Simulation summary

1. trigonal WMo3Se2Te6 (space group P3m1), substitutional arsenic impurity at the selenium site (next to 3 W), site fraction 1/6: rev-vdW-DF2 substitutional energy 1.23 eV
2. Ga3AlN3P (space group P3m1), In substituting for Ga (site 3 of 3), 1 in 12: PET-MAD-S 1.6 (machine-learned potential) substitutional energy 0.72 eV
3. monoclinic GeSi2N4 (space group Cc), substitutional indium impurity at the germanium site, site fraction 1/4: DFT (PBEsol) substitutional energy 2.70 eV
4. rhombohedral Bi2TeI (space group R-3m), substitutional arsenic impurity at the tellurium site, site fraction 1/8: PBE+D3 (remark: doubtful: it includes the strain energy of another functional's geometry) substitutional energy 0.58 eV